We ran DFT-HSE06 on Cs2SnPbSe6 (P1) (-2% equibiaxial strain in (001)) (remark: doubtful: it relaxed to a cell whose proportions differ from the given one's by over 8%) and found that its calculated band gap Eg is 1.35 eV.